Calculated properties

With r²SCAN, we obtain for Tc3Al (P4/mmm) a formation energy from the elements of -0.22 eV/atom.
Calculations on InAlHfS$_{5}$ (P-3m1, trigonal) with r2SCAN+rVV10 yield a formation energy from the elements of -1.28 eV/atom.
With r2SCAN+rVV10, we obtain for SrGe$_{2}$S$_{5}$ (Fd-3m, cubic) a formation energy from the elements of -0.94 eV/atom.
Calculations on ordered Hg$_{0.5}$Zn$_{0.5}$Se (P-4m2, tetragonal) with r2SCAN+rVV10 yield a formation energy from the elements of -0.51 eV/atom.
Calculations on KTlCl2 (I4/mmm) with r2SCAN+rVV10 yield a formation energy from the elements of -1.73 eV/atom.
Calculations on MgAl$_{4}$B (P6/mmm, hexagonal) with r²SCAN yield a formation energy from the elements of 0.20 eV/atom.
With r2SCAN+rVV10, we obtain for NaHSe (R3m, rhombohedral) a formation energy from the elements of -0.70 eV/atom. Experimentally, NaHSe (phase not stated) has a formation enthalpy of -27.8 kcal/mol (298 K).
With r2SCAN+rVV10, we obtain for ordered CuI$_{0.5}$Br$_{0.5}$ (I-42d, tetragonal) a formation energy from the elements of -0.23 eV/atom.
Calculations on SrI2 (Pnma) with rev-vdW-DF2 yield a formation energy from the elements of -1.74 eV/atom. Experimentally, SrI2 (Pbca) has a formation enthalpy of -135.5 kcal/mol (298 K).
Calculations on Li2MgPb3 (P-3m1) with r²SCAN yield a formation energy from the elements of -0.25 eV/atom.
With r²SCAN, we obtain for ZrCuSn2 (P4/nmm) a formation energy from the elements of -0.33 eV/atom.
Calculations on Sr$_{2}$PdTiO$_{6}$ (P6$_{3}$/mmc, hexagonal) with r²SCAN yield a formation energy from the elements of -2.54 eV/atom.
Calculations on Sr$_{5}$(AsO$_{4}$)$_{3}$Cl apatite with r²SCAN yield a formation energy from the elements of -2.57 eV/atom.
Calculations on Li15Cu8As6 (R-3m) with BEEF-vdW yield a formation energy from the elements of -0.41 eV/atom.
Calculations on PtAu$_{2}$ (I4/mmm, tetragonal) with r²SCAN yield a formation energy from the elements of 0.03 eV/atom.
Calculations on PtSbP (P2$_{1}$3, cubic) with HSE06+D3 yield a formation energy from the elements of -0.69 eV/atom.
With r²SCAN, we obtain for PrPd2Bi (Fm-3m) a formation energy from the elements of -0.73 eV/atom.
With r²SCAN, we obtain for SrNiH$_{3}$ (Pm-3m, cubic) a formation energy from the elements of -0.46 eV/atom.
Calculations on NaPbLaF6 (P3) with r2SCAN+rVV10 yield a formation energy from the elements of -3.57 eV/atom.
With r²SCAN, we obtain for Zr$_{2}$NbCN$_{2}$ (I4/mmm, tetragonal) a formation energy from the elements of -1.49 eV/atom.
With r²SCAN, we obtain for K$_{5}$Mo$_{4}$O$_{14}$F (C2/c, monoclinic) a formation energy from the elements of -2.31 eV/atom.
With r2SCAN+rVV10, we obtain for NaB$_{5}$C (Pnma, orthorhombic) a formation energy from the elements of -0.15 eV/atom.
Calculations on NaInI$_{4}$ (Pmn2$_{1}$, orthorhombic) with r2SCAN+rVV10 yield a formation energy from the elements of -0.87 eV/atom.
With r²SCAN, we obtain for CrSi2-type WAl$_{2}$ (P6$_{2}$22, hexagonal) a formation energy from the elements of -0.02 eV/atom.